Computed values

O$_2$* → 2 O* over amidinate-covered Ru(0001) at a Me-amd density of 3.1 nm⁻² (1.59 nm² cell, Me-amd: N,N'-dimethylacetamidinate) was studied in optB88-vdW//rev-vdW-DF2 (remark: not checked against measurements), where its reaction energy for separately adsorbed reactants and products equals -3.45 eV.

CO$_2$* → CO* + O* on Ir(211) at a CO precoverage of 7.3 nm⁻² (cell cross-section 1.09 nm^2) was studied in optB88-vdW//rev-vdW-DF2 (remark: not checked against measurements; the layer rearranges into a lower form than its reference; the layer rearranges into a higher form than its reference, and a lower one may exist; the layer has a lower arrangement that the search missed), where its reaction energy for separately adsorbed reactants and products equals -0.79 eV.

Within optB88-vdW//rev-vdW-DF2, Si$_2$H$_6$* → SiH$_3$SiH$_2$* + H* on Rh(211) precovered with 5.6 Cl/nm² (cell cross-section 1.07 nm^2) (remark: not checked against measurements; an adsorbed state may be short-lived; only a state on top of the layer, and a chemisorbed one may have been missed; it may split as it lands; a bond is so stretched that an adsorbate may be little more than its pieces) is found to have a reaction energy for separately adsorbed reactants and products of -1.64 eV.